Calculated properties

| Crystal | Case | Functional | Remark | Specific resistance added to the clean boundary's [fΩ m²] | Specific resistance [fΩ m²] | Mean electron reflection probability [%] | Landauer conductance per area [×10¹⁵ S/m²] |
|---|---|---|---|---|---|---|---|
| interstitially B-doped (111) twin boundary in MnP-type NiSi | solute concentration per unit boundary area: 2.63 nm⁻² | LAK + Landauer transport | the same calculation in r2SCAN missed its lab check on pure metals' clean boundaries; may not be converged | 0.040 | 1.66 | 50.3 | 0.3022 |
| Cl solute at the (11-24)[1-100] STGB in hcp Ru | sitting substitutionally on Ru positions, solute excess counted as 3.1 solute atoms per nm² | PBEsol + Landauer transport | the same calculation in r2SCAN missed its lab check on pure metals' clean boundaries; may not be converged | 0.136 | 0.878 | 60.6 | 0.6903 |